Calculations on tetragonal Ga₃₈As₃₃ (P4̄m2, No. 115) with r2SCAN+rVV10 yield an E_form of -0.39 eV atom⁻¹.

Calculations on monoclinic Bi₂₄Cu₇FeO₄₈ (C2, No. 5) with r2SCAN+U yield an E_form of -1.18 eV atom⁻¹.

Calculations on trigonal Ti₂CS₂ (P3̄m1, No. 164) with DFT (r2SCAN) yield an E_form of -1.21 eV atom⁻¹.

With DFT (r2SCAN), we obtain for tetragonal MgTi₅Al₄ (P4/m, No. 83) an E_form of -0.31 eV atom⁻¹.

Calculations on vaterite LuBO3 (C2/c) with DFT (r2SCAN) yield an E_form of -3.32 eV atom⁻¹.

With DFT (r2SCAN), we obtain for monoclinic PbBiSc₅Ti₁₁O₃₂ (Cm, No. 8) an E_form of -3.25 eV atom⁻¹.

With r2SCAN+rVV10, we obtain for Mg3As2 (I-42d) an E_form of -0.75 eV atom⁻¹. When Mg3As2 (phase not stated) is measured, the formation enthalpy is -371.5 kJ/mol (298 K).

Calculations on W(AsO3)(AsO4) (P213) with r2SCAN+U yield an E_form of -1.59 eV atom⁻¹.

Calculations on monoclinic Ca₄GeSiO₈ (P2₁/m, No. 11) with r2SCAN+rVV10 yield an E_form of -3.11 eV atom⁻¹.

With DFT (r2SCAN), we obtain for rhombohedral Gd₆AcSc₇O₁₄ (R3̄, No. 148) an E_form of -3.08 eV atom⁻¹.

With DFT (r2SCAN), we obtain for Ac3B3N (P-1) an E_form of -0.57 eV atom⁻¹.

With DFT (r2SCAN), we obtain for rhombohedral LiAg₃Ta₄O₁₂ (R3, No. 146) an E_form of -2.39 eV atom⁻¹.

Calculations on Ta3Hg2C2 (R-3m) with DFT-PBEsol yield an E_form of -0.40 eV atom⁻¹.

With r2SCAN+rVV10, we obtain for Ta3MoGa2C3 (R3m) an E_form of -0.51 eV atom⁻¹.

Calculations on orthorhombic Pd₂AgAs₆ (Pca2₁, No. 29) with DFT (r2SCAN) yield an E_form of -0.15 eV atom⁻¹.

Calculations on trigonal SiC (P3, No. 143) with DFT (r2SCAN) yield an E_form of -0.27 eV atom⁻¹. Experimentally, SiC (phase not stated) has a formation enthalpy of -65.3 kJ/mol (298 K).